First-principles data

formula; symmetry; functional; u_rms,∥c(K, 298 K) [angstrom]; root mean square atomic displacement (K, ⊥ c, 298 K) [angstrom]; u_rms,∥c(Cr, 298 K) [angstrom]; root mean square atomic displacement (Cr, ⊥ c, 298 K) [angstrom]; u_rms,∥c(S, 298 K) [angstrom]; root mean square atomic displacement (S, ⊥ c, 298 K) [angstrom]
trigonal KCr(SO₄)₂; P-3, No. 147; r²SCAN+U; 0.168; 0.140; 0.095; 0.069; 0.092; 0.075